* Ru(0001) (clean surface), W atom (in C10H24N3W; bonded to 3 N, and to Ru of the surface) of reacted W(NtBu)2(NMe2)2 (split into C10H24N3W (on Ru) and C2H6N (on Ru)), surface coverage 0.63 nm⁻²: r2SCAN+rVV10 (remark: other products may be lower) W-N bond length (min) 1.87 Å, longest W-N bond distance 1.96 Å, W(adsorbate)-Ru(surface) bond distance 2.53 Å, vertical distance above the highest heavy atom of the adsorbate-free surface 2.2 Å
* a regular Si-O bond near the interface of SiO2 on Si(001), 0.7 Å into the amorphous SiO2 from interface 1, total charge 0, reaction: among the atoms of Si-O + H2, a step that breaks H-H and forms Si-H and O-H: r2SCAN + transition-state theory with a kT/h prefactor (remark: one path at one site in one model; a more direct path may be much lower; not checked against measurements) log10(kf/s⁻¹) with zero-point energy correction at 125 °C -16.6, log10(kf/s⁻¹) with zero-point energy correction at 400 °C -4.3, log10(k_rev/s⁻¹) with zero-point energy correction at 125 °C 7.4, log10(k_rev/s⁻¹) with zero-point energy correction at 400 °C 9.9
* gas-phase EI fragmentation pathway CHClI₂ + e⁻ → CHClI + I⁺ + 2e⁻: B2GP-PLYP-D3(BJ)//ωB97X-D3(BJ) (remark: this method's mean absolute error is over its lab check's limit) thermochemical threshold at 0 K 12.15 eV
* amorphous In-Zn oxide (In:Zn = 1:1), O atom (of a hydroxyl; neighbours Zn at 2.11 Å (which has 5 O), In at 2.19 Å (6 O), In at 2.40 Å (6 O); H at 0.972 Å; 0.97 Å from the defect) at interstitial H (charge -1; as a hydroxyl; nearest metals Zn at 2.2 Å, Zn at 2.4 Å, In at 2.6 Å, In at 2.6 Å and In at 2.7 Å): HSE06 on r2SCAN geometries (remark: such values missed their lab check; a learned potential made the glass; metals trap two of the electrons, and in HSE06 such forms are almost never as stable as charge +1; includes a lasting rearrangement of the glass) ¹⁷O C_Q -5.63 MHz, quadrupolar asymmetry parameter ηQ 0.32
* polar orthorhombic (Pca21) Hf0.5Zr0.5O2 with Sc on 6.25% of the cation sites and F on 3.12% of the anion sites, stress-free, one quasi-random Hf15Zr15Sc2O62F2 cell, uniform polarization reversal with the polar and spacer layers swapping roles: HSE06 on r2SCAN+rVV10 geometries (remark: not checked against measurements; may be too low, as this method's own top may lie elsewhere; another path to the same state is lower) ferroelectric switching energy barrier 62.9 meV per formula unit
* non-crystalline Si₂N₂O, one H2 molecule, most favorable site in one cell, center to nearest glass atom 3.18 Å before insertion, shortest contact after insertion 2.82 Å for H–O, no thermal motion: r2SCAN+rVV10 (remark: a learned potential made the glass) rigid-host harmonic ω_max of the guest 4320 cm^-1, 2nd highest guest harmonic frequency in the frozen-host approximation 310 cm^-1, rigid-host harmonic frequency ω of guest mode 3 (in descending order of frequency) 200 cm^-1, 4th highest harmonic frequency of the guest (host atoms fixed) 190 cm^-1, 5th highest harmonic frequency of the guest (host atoms fixed) 160 cm^-1
* an isolated pair of neutral K and Sc atoms, lowest electronic state found, relative to the separate atoms: scalar-relativistic r2SCAN (remark: not checked against measurements) interatomic potential at 1.8 Å 5.112 eV, interatomic potential at 2 Å 2.498 eV, interatomic potential at 2.2 Å 1.201 eV, interatomic potential at 2.4 Å 0.495 eV, interatomic potential at 2.6 Å 0.069 eV, interatomic potential at 2.8 Å -0.187 eV
* the gas-phase reaction SiCl3CH3 → SiCl2CH2 + HCl: transition-state theory on ωB97M-V//PBE0-D3(BJ) with Lindemann falloff (remark: this method missed its lab check on main-group rates; the saddle lies below the separated products) base-10 logarithm of the reaction rate constant in s⁻¹ at 300 °C in N₂ at 100 Pa -17.8
* amorphous InGaZnO₄ (a-InGaZnO₄), O atom (bonded to 2 Ga and 1 Zn; 3.78 Å from the defect) at interstitial H (charge -1; as a hydroxyl; nearest metals Zn at 2.3 Å, In at 2.4 Å, Zn at 2.4 Å, Zn at 2.5 Å and Zn at 2.8 Å): r2SCAN meta-GGA (remark: not checked against measurements; a learned potential made the glass; it may ionize in a larger cell; metals trap two of the electrons, and in HSE06 such forms are almost never as stable as charge +1; includes a lasting rearrangement of the glass; without the cell's charged background, about 0.2 eV higher per unit of positive charge; with the core hole its sign may differ) initial-state O 1s core-level shift (CLS) from the mean O binding energy in the defect-free film 0.87 eV, initial-state O 1s core-level binding energy shift relative to the same atom in the defect-free structure 0.18 eV
* an extra N atom in amorphous MoN, mean over cells, without zero-point energy: r2SCAN meta-GGA (remark: not checked against measurements; the glass itself settled at a saddle, which makes this unsure; one hop may have a higher saddle; the chain of hops may not join up in DFT; leaves out a cell with no converged saddle; exchange with the host's own atoms wasn't searched, and may be easier; for H in metallic glasses such barriers are mostly above the measured ones; a learned potential made the glass) per-atom activation energy of the permeation coefficient with N₂ gas as the reference state 1.80 eV
* elementary step P(CH₃)₃* → P(CH₃)₂* + CH₃* on θ-CuAl₂(001) with Al termination: r2SCAN+rVV10//rev-vdW-DF2 (remark: not checked against measurements) ΔE_rxn (species adsorbed separately) -0.12 eV
* elementary step CH₃C(CH₃)N* + * → CH₃C(CH₂)N* + H* on Mo(321): rev-vdW-DF2 (remark: not checked against measurements) ΔE_rxn (species adsorbed separately) -0.76 eV